CaPb2SnTe4 (P2/m) was studied in optPBE-vdW, where its modulus of rigidity (Hill average) equals 22.74 GPa, its E_Hill equals 56.94 GPa, its Poisson's ratio from the Hill-averaged bulk and shear moduli equals 0.252, its polycrystalline P-wave velocity equals 3.256 km s⁻¹ and its transverse wave speed cT in a polycrystalline solid equals 1.874 km s⁻¹.
hexagonal zirconium(II) oxide (sheared by +1.8% between the [0001] and [1-100] axes) was studied in HSE06, where its average DOS within approximately ±0.2 eV of the Fermi level equals 0.017 states/eV per atom, its strain energy equals 1.863 meV per atom and its shear component of the stress tensor equals 2.612 GPa.